At the DFT-r2SCAN level, Ca3WO6 (C2/m) shows a shortest distance from O to its first shell of neighbours of 1.922 Å and a longest distance from O to its first shell of neighbours of 1.927 Å.
At the DFT-r2SCAN level, CaO₂ (calcium peroxide) (C2/c) shows a shortest distance from O to its first shell of neighbours of 1.490 Å and a longest distance from O to its first shell of neighbours of 1.490 Å.
According to DFT-HSE06, WO₃ (tungsten(VI) oxide) (P4/nmm) (remark: doubtful: two programs disagree under PBEsol) has a shortest distance from O to its first shell of neighbours of 1.725 Å.
According to DFT-r2SCAN, CaV₂O₆ (calcium metavanadate) (C2/m) has a shortest distance from O to its first shell of neighbours of 1.621 Å and a longest distance from O to its first shell of neighbours of 1.986 Å.
According to DFT-r2SCAN, thortveitite-type scandium disilicate has a shortest distance from O to its first shell of neighbours of 1.610 Å and a longest distance from O to its first shell of neighbours of 1.632 Å.
At the DFT-r2SCAN level, CaPtAs₂O₈ (C2/m) (remark: doubtful: two programs disagree under PBEsol) shows a shortest distance from O to its first shell of neighbours of 1.645 Å.
According to HSE06+D3, MgGeO₃ (magnesium metagermanate) (P2₁/m) has a shortest distance from O to its first shell of neighbours of 1.716 Å and a longest distance from O to its first shell of neighbours of 1.775 Å.
At the DFT-HSE06 level, tetragonal perovskite potassium niobium oxide (ε_[001] = -1.5%, uniaxial) (remark: doubtful: two programs disagree under PBEsol) shows a shortest distance from O to its first shell of neighbours of 1.827 Å.
According to DFT-HSE06, ScNbO₄ (scandium niobate) (Cmc2₁) (under biaxial strain of +1.6% in the (001) plane) (remark: doubtful: two programs disagree under PBEsol) has a shortest distance from O to its first shell of neighbours of 1.781 Å.
At the DFT-HSE06 level, In2Ti2O7 (C2/m) shows a shortest distance from O to its first shell of neighbours of 1.790 Å and a longest distance from O to its first shell of neighbours of 1.875 Å.
According to DFT-r2SCAN, monoclinic aluminium niobate has a shortest distance from O to its first shell of neighbours of 1.793 Å and a longest distance from O to its first shell of neighbours of 2.190 Å.